DFT results

At the LAK level, Pb2CSn [Ama2] shows a theoretical energy gap of 0.00 eV. According to vdW-DF-cx, GaAlPd2Mg6 [Pmm2] has a theoretical energy gap of 0.00 eV. At the PBEsol level, NiScO3 [Pnma] ((010)-layered antiferromagnetic order) shows a theoretical energy gap of 0.00 eV. At the BLYP level, Al3Ag3Y3SrBa2 [Imm2] (fixed Ba2SrY3Ag3In3 cell) shows a theoretical energy gap of 0.00 eV. According to HSE06, CdMgH4F8 [F222] has a theoretical energy gap of 7.74 eV. At the r2SCAN level, TiGa4O8 [C2/m] shows a theoretical energy gap of 2.98 eV. According to HSE06, Ba4TiRuO8 [Cmmm] (on the lattice of Sr4TiRuO8) has a theoretical energy gap of 1.51 eV. At the HSE06 level, tetragonal perovskite SnSrO3 (at 6 GPa) shows a theoretical energy gap of 3.96 eV. Measurements on SnSrO3 (perovskite, Pnma) at ambient pressure find an optical gap of 4.06 eV. At the PBEsol level, Mo3Sb [Pm-3n] ((001)-plane biaxial strain: +1%) shows a theoretical energy gap of 0.00 eV. At the HSE06 level, Rh3Mn2Sb [P-3m1] ((0001)-plane biaxial strain: +3%) shows a theoretical energy gap of 0.00 eV. According to HSE03, LaCoAl6 [P4/mmm] (on the lattice of LaCoGa6) has a theoretical energy gap of 0.00 eV. At the BEEF-vdW level, PdCo2La6 [P-31m] (P-31m atomic arrangement with 33% mixed pairs) shows a theoretical energy gap of 0.00 eV. At the HSE06+D3(BJ) level, CH3N3O2S [P-1] shows a theoretical energy gap of 5.61 eV. According to B3PW91, SbS2 [C2/m] has a theoretical energy gap of 2.03 eV. According to r2SCAN, Ru3MoTi4 [P4/mmm] has a theoretical energy gap of 0.00 eV. According to HISS, PuCs2Cl6 [P-3m1] has a theoretical energy gap of 3.95 eV.